Computed values

Formula, Space group, Case, Theory, Cubic forces at classical thermal displacements percent of harmonic, Four phonon percent of heat carrying phonons scattering, Tunnelling percent of conductivity
Ni3VO8As, #12, T = 300 K, r²SCAN+U, 15, 3, 3
MgWO4, C2/c, at 600 K, r²SCAN+rVV10, 20, 16, 19
GaCuSeS, #24, T = 300 K, DFT-r2SCAN, 21, 13, 2
trirutile nickel(II) antimonate, -, T = 600 K, r²SCAN+U, 18, 6, 4
BaCo3P4O14, #14, T = 300 K, r²SCAN+U, 13, 6, 16
Cr4GaAgSe8, #216, T = 600 K, DFT-r2SCAN, 24, 12, 9
CuLa2S4, #14, T = 300 K, DFT-r2SCAN, 20, 24, 44
SnAgTeO6, #15, T = 600 K, DFT-r2SCAN, 20, 14, 9
Bi4Mg5Ca, #164, T = 300 K, r²SCAN+rVV10, 24, 14, 9
Ca6Sn2NH, Fm-3m, at 300 K, DFT-r2SCAN, 16, 14, 6
vanadium antimonate, #14, T = 300 K, DFT-r2SCAN, 13, 2, 1
iron(III) oxychloride, #59, T = 300 K, r²SCAN+U+rVV10, 16, 15, 1
ScK3Sb2O6, #164, T = 300 K, DFT-r2SCAN, 20, 14, 10
V2O3F, #38, T = 600 K, r²SCAN+U, 24, 9, 6
SrZnSb, C2/m, at 600 K, r²SCAN+rVV10, 27, 13, 12
Ga2InBiS6, #15, T = 300 K, DFT-r2SCAN, 19, 18, 23
wurtz-kesterite SnCoLi2S4, -, T = 300 K, DFT-r2SCAN, 22, 10, 1
half-Heusler RhTiSb, -, T = 300 K, DFT-r2SCAN, 14, 4, 0.00
NiCoTe2O6, #5, T = 300 K, r²SCAN+U, 16, 12, 8
orthorhombic sodium metatantalate, #62, T = 600 K, DFT-r2SCAN, 20, 23, 37
nickel hexathiohypodiphosphate, #148, T = 600 K, r²SCAN+rVV10, 22, 9, 5
PdSb2O6, #136, T = 600 K, DFT-r2SCAN, 20, 11, 3
Ca2InSbO6, P21/c, at 600 K, DFT-r2SCAN, 22, 20, 28
Al3Cu2, #164, T = 300 K, DFT-r2SCAN, 19, 8, 3
MnSiO3, P21/c, at 600 K, r²SCAN+U, 20, 18, 39
Sr2YMnS5, Cmc21, at 600 K, DFT-r2SCAN, 29, 18, 32
CuInSiSe4, I-4, at 300 K, r²SCAN+rVV10, 19, 13, 1
Sr3P3N7, P2/c, at 300 K, DFT-r2SCAN, 12, 7, 6
Ga2CaAs2, #166, T = 300 K, DFT-r2SCAN, 19, 7, 2
CrTeS, #216, T = 600 K, DFT-r2SCAN, 28, 15, 21
AlPd, #198, T = 600 K, DFT-r2SCAN, 24, 9, 4
GST-124, #160, T = 300 K, r²SCAN+rVV10, 20, 9, 12